Formula; Symmetry; Method; Result
NaCdBi; P-62m; r2SCAN; "density 6.76 g/cc; E_coh 1.78 eV atom⁻¹; D(EF) 0.23 per eV per atom"
LiV2F6; P312; r2SCAN+U; density 3.75 g/cc
Heusler ScNi2Sn; Fm-3m; r2SCAN; "density 7.80 g/cc; E_compound − E_competing phases 4 meV atom⁻¹; E_coh 4.68 eV atom⁻¹; D(EF) 0.57 per eV per atom"
Gd2ONF; P-3m1; r2SCAN; "density 8.25 g/cc; E_coh 6.41 eV atom⁻¹"
Ag7V2F9; P1; r2SCAN; "density 6.29 g/cc; E_compound − E_competing phases 73 meV atom⁻¹; E_coh 3.88 eV atom⁻¹; D(EF) 0.07 per eV per atom"
CsNaRuO3; Cmcm; r2SCAN; "density 5.24 g/cc; E_compound − E_competing phases 97 meV atom⁻¹; E_coh 4.14 eV atom⁻¹"
Mn7MoO12; R3m; r2SCAN; "density 4.96 g/cc; E_compound − E_competing phases 201 meV atom⁻¹; E_coh 5.02 eV atom⁻¹; D(EF) 0.27 per eV per atom"
NaTlTe2; I-42d; PBE; "density 4.82 g/cc; E_compound − E_competing phases 79 meV atom⁻¹; E_coh 2.38 eV atom⁻¹"
Li2MnF6; P4_2/mnm; r2SCAN+U; "density 3.34 g/cc; E_compound − E_competing phases -82 meV atom⁻¹"
Pb3ZrO8; R-3; r2SCAN; "density 9.26 g/cc; E_compound − E_competing phases 76 meV atom⁻¹; E_coh 4.66 eV atom⁻¹"
TlBe2F5; P31m; r2SCAN+rVV10; "density 5.11 g/cc; E_compound − E_competing phases 11 meV atom⁻¹; E_coh 4.95 eV atom⁻¹"
CaBi2Ta2O9; Fmm2; r2SCAN; "density 8.29 g/cc; E_compound − E_competing phases 34 meV atom⁻¹; E_coh 6.01 eV atom⁻¹"
Ca3CrN3; Cmcm; r2SCAN; "density 3.30 g/cc; E_compound − E_competing phases -56 meV atom⁻¹; E_coh 4.53 eV atom⁻¹"
ErIr2Si2; P4/nmm; PBE; "density 12.12 g/cc; E_compound − E_competing phases 24 meV atom⁻¹; D(EF) 0.46 per eV per atom"
GdRu4Si3B; P4/nmm; PBE; "density 8.63 g/cc; E_compound − E_competing phases 65 meV atom⁻¹; E_coh 6.27 eV atom⁻¹; D(EF) 0.37 per eV per atom"
PbVO4; I41/a; r2SCAN+U; "density 7.13 g/cc; E_compound − E_competing phases 75 meV atom⁻¹; D(EF) 0.19 per eV per atom"